Calculated properties

tetragonal Sr-Sn compound Sr5Sn3 [I4/mcm, No. 140] (geometry optimized at the r²SCAN level) was studied in HSE06 + Boltzmann transport with a constant relaxation time (remark: the same calculation in r2SCAN missed its lab check on Hall coefficients for a constant mean free path; the structure isn't fully relaxed; its Fermi surface is small, so slight doping could change this greatly; a component's sign depends on the scattering that is assumed), where its ordinary low-field Hall coefficient R_H for B ∥ a at 295 K (negative for electrons) equals -1310 ×10⁻¹⁰ m³/C, its low-field ordinary Hall coefficient R_H at 295 K for B ∥ c equals -1390 ×10⁻¹⁰ m³/C and its orientationally averaged weak-field ordinary Hall coefficient at 295 K equals -1330 ×10⁻¹⁰ m³/C.